Crystal; Symmetry; System; Method; Remark; Result
columbium carbide; Fm-3m, No. 225; interstitial nickel (Ni_i) diffusion; RPBE on r2SCAN geometries; "not checked against measurements; the ideal crystal is unstable in this method"; "migration barrier in all three dimensions 2.42 eV; transition-state solution energy of Ni, highest saddle, vs. elemental bulk Ni 6.26 eV"
SiHCl(a) → SiH(a) + Cl(a) on Ti5Si3(0001)-Si/Ti; -; -; r2SCAN+rVV10//rev-vdW-DF2; "the same calculation in rev-vdW-DF2 missed its lab check; run without spin, with rev-vdW-DF2's change with spin added; the program warned about an electronic state; no saddle, and the path may rise further"; energy barrier of the proposed pathway from the adsorbed reactant 0.19 eV
hydroxyl-covered anatase TiO2(001) with a terminal OH density of 4.7 × 10¹⁴ cm⁻²; -; "C atom (in C9H21O6Ti; bonded to 2 O and 2 C) of the adsorbed product of the step O-Ti(OiPr)3* + O3 → O-Ti(OiPr)2(OCMe2-OOOH)* (earlier: Ti(OiPr)4 binds at O-H and loses OiPr as iPrOH), at a coverage of 0.78/nm²"; PBEsol ΔSCF on r2SCAN+rVV10 geometries; "not checked against measurements; the real surface's full reconstruction is left out; the product may have lower forms"; core-level C 1s binding-energy shift (relative to C bonded to H, O and 2 C in gaseous Ti(OiPr)4) 1.37 eV
the gas-phase protolysis RuCp2 + PH3 → Ru(PH2)Cp + CpH; -; -; PW6B95-D3(BJ)//ωB97X-D3(BJ); "the same calculation in ωB97M-V missed its lab check on activation energies; the saddle lies below the separated products"; activation enthalpy at 298 K relative to the separated reactants on the singlet surface 193.9 kJ/mol